Calculated properties

## O-deficient, B-doped monoclinic Hf0.5Zr0.5O2 (P21/c), 12.5% of cation sites holding B and 3.12% of O sites empty for charge neutrality, 0 GPa, Hf14Zr14B4O62 quasirandom supercell, single configuration
r2SCAN+rVV10 results
mean net Bader charge of B: 2.43 e
mean net Bader charge of Hf: 2.72 e
mean net Bader charge of Zr: 2.68 e
mean net Bader charge of O: -1.38 e